DFT results

orthorhombic O₅SnW (space group Pmc2₁), +1% uniaxial deformation along [001] by r²SCAN (remark: without LO-TO splitting) -> top optical phonon 1035 cm-1